Calculations on RuPdNi2Ge4 (Pm) ((001)-plane biaxial strain: -1.5%) with PBE yield a N(E) within ~0.2 eV of E_F of 0.321 states/eV per atom, a strain energy of 4.158 meV/atom and an average in-plane stress (σ_xx + σ_yy)/2 (tensile > 0) of -3.071 GPa.
With PBE+D3(BJ), we obtain for Ti2SiTe6 (C2/m) a N(E) within ~0.2 eV of E_F of 0.456 states/eV per atom.
With PBE, we obtain for Y2CrMnO6 (P-6m2) a N(E) within ~0.2 eV of E_F of 0.236 states/eV per atom, a near-E_F spin polarization of 99.93 % and a largest atomic spin magnetic moment of 3.607 Bohr magnetons.
With r2SCAN, we obtain for LiCaAgAl (F-43m) (at 7.5 gigapascals) a N(E) within ~0.2 eV of E_F of 0.481 states/eV per atom and a mean Fermi speed of 5.123 10⁵ m/s.
Calculations on Co2NiSi6 (I4/mmm) (-1% uniaxial strain along [110]) with r2SCAN yield a N(E) within ~0.2 eV of E_F of 0.237 states/eV per atom.
With PBEsol, we obtain for Pd6Ge2Si (P-6) (+1.5% shear strain between [0001] and [11-20]) a N(E) within ~0.2 eV of E_F of 0.222 states/eV per atom.
With PBE, we obtain for WC-type TaC a N(E) within ~0.2 eV of E_F of 0.810 states/eV per atom and a mean Fermi speed of 3.729 10⁵ m/s.
Calculations on NbCrGe (P-62m) (+1.5% uniaxial strain along [0001]) with PBEsol yield a N(E) within ~0.2 eV of E_F of 0.589 states/eV per atom, a strain energy of 1.593 meV/atom and a uniaxial stress (tension positive) of 2.409 GPa.